{"compound": "initially bare amorphous InGaZnO4, after adsorbing 3.4 H per nm²", "system": "1.16 nm² cell", "method": "r²SCAN+rVV10", "remark": "a rebuilt layer, which a real surface needn't reach; from a provisional projection; one patch of a glass that a learned potential made", "mean ICOHP in the starting surface of the gallium–oxygen back bonds that remain intact, surface Ga subsequently bonded to 1 added H [eV]": -5.54, "mean ICOHP per intact Ga–O back bond in the modified surface, surface Ga carrying 1 added H [eV]": -5.46}